theta-Al₂O₃, +2.4% uniaxial strain along [100]
functional: PET-OMAD-S (machine-learned potential)
mean phonon thermal conductivity κph at a temperature of 300 K: 34.06 W/m·K
κl,avg (300 K, no isotope scattering): 34.13 W/m·K
observed: unstrained Al2O3 (phase not stated): thermal conductivity 36 W/(m K) (listed as alumina)